* Sc2FeAg in P4/mmm, (110) surface, 8.8 Å film: WC (remark: doubtful) work function 3.3 eV
* Sn2Pt2S3Se5 in P3m1, #156, Fe-on-Pt substitution (next to 6 Se), site fraction 1/6: mTASK density of states within about 0.4 eV of the Fermi level 0.153 states/eV per atom, spin polarisation near the Fermi level 42.10 %, net spin moment of the cell 4.453 μB, largest spin moment on one atom 3.742 μB
* wurtz-stannite CZSiS, I-on-S substitution (site 1 of 3), 6.25% I-doped: HSE06 hybrid DFT lattice constant a 7.386 Å, lattice constant b 6.622 Å, lattice constant c 6.219 Å, mean distance from the doped site to its 4 nearest neighbours 2.690 Å, change in volume per atom 3.731 %
* Cd5Zn3Se6Te2 in R3m, #160, Cu-on-Zn substitution (site 1 of 3), site fraction 1/9: r2SCAN meta-GGA lattice constant a 4.251 Å, lattice constant c 85.17 Å, mean distance from the doped site to its 4 nearest neighbours 2.532 Å, change in volume per atom -0.712 %